HfZrO₄ (Pc), (V(O) + W(Hf)) complex, polar orthorhombic phase, Hf and Zr in alternate (001) planes, charge 0, spin 1, on the O site with 2 Hf and 2 Zr at a mean 2.19 Å, about C1 symmetry, nucleus: W with 6 O at 2.07 to 2.17 Å, part of the defect and with the most spin | HSE06 (remark: transition-metal guests' couplings missed their lab check; much of the isotropic part may be the PAW potential's error; the PAW potential made test molecules' isotropic parts too large; the orbital term is left out, and may be large; the isotropic part lacks core polarization; in a test radical the isotropic part was over 25% off the all-electron value) | ¹⁸³W hyperfine tensor principal value of smallest magnitude: -140 MHz | intermediate-magnitude principal value of A(¹⁸³W): -156 MHz | tungsten-183 hyperfine interaction tensor eigenvalue of greatest magnitude: -166 MHz